DFT results

We ran LDA on MnTiTe4 (P-3m1) and found that its cell volume per atom is 23.4 Å³/atom. When Mo2Ta4Zr2Si3Ge (C2) is calculated with r²SCAN, the cell volume per atom is 16.6 Å³/atom. When Au5Ge (R32) is calculated with r²SCAN, the cell volume per atom is 17.6 Å³/atom. When NiMnPd6S8 (P2/m) (-0.5% [100] uniaxial strain) is calculated with PET-OMat-S (machine-learned potential), the cell volume per atom is 17.4 Å³/atom.